At the HSE06 on r2SCAN geometries level, a Zn atom (bonded to 4 O; to 5 O without the defect; 3.42 Å from the defect) at an O vacancy (charge 0; the missing O was bonded to 1 In, 1 Ga and 2 Zn; nearest metals Zn at 1.7 Å, Zn at 1.7 Å, Ga at 1.7 Å, In at 2.4 Å and In at 3.4 Å) in a-InGaZnO₄ (cooling rate 270 K/ps) (remark: such values missed their lab check; a learned potential made the glass; includes a lasting rearrangement of the glass) shows a nuclear quadrupole coupling constant C_Q of ⁶⁷Zn of 20.7 MHz.